crystal, space group, case, method, remark, result
Cu3CoMg4, "P4/mmm, tetragonal", -, r2SCAN, -, bulk modulus B 75 GPa
Ge3Si3C2, Pmm2, -3.6% uniaxial strain along [001], r2SCAN, -, strong-absorption onset (α = 10 μm⁻¹) 2.214 eV; reflectivity R(λ = 589 nm) 34.80 %; n(589 nm) 3.833; optical extinction coefficient at a wavelength of 589 nm 0.399; n(193 nm) 1.502; optical extinction coefficient at a wavelength of 193 nm 3.132
zircon-type VScO4, "I4_1/amd, tetragonal", -, PBEsol, -, median ħω of optical transitions 6.330 eV
Ba2SrHf3O9, P4/mmm, at 3 GPa, HSE06@PBE, -, calculated smallest direct gap 5.661 eV
pyrite-type GeN2, -, -, PBEsol, doubtful, hole effective mass (harmonic mean over directions) 0.486 m_e
InAl2Cu4BS8, "C2, monoclinic", -, PET-OMAD-S (machine-learned potential), -, average volume per atom 17.5 Å³/atom
α-O, "C2/m, monoclinic", -, HSE06+D3, -, max. atomic spin moment ms 0.831 μB
Cr2BaO5, "Pmmn, orthorhombic", -, HSEsol, -, calculated band-gap energy 2.69 eV
BiSr2SbO4BrCl, "Pm, monoclinic", pressurized to 8 GPa, r2SCAN, -, electron effective mass m* 0.67 m_e
NbMo4N4, "I4/m, tetragonal", -, r2SCAN, -, average volume per atom 10.8 Å³/atom
Mg3Au4Co, "I4/mmm, tetragonal", -, PBEsol, -, average volume per atom 16.2 Å³/atom
Ga4AlN2Sb3, R3m, -, r2SCAN+D4, -, average DOS within approximately ±0.2 eV of the Fermi level 0.138 states/eV per atom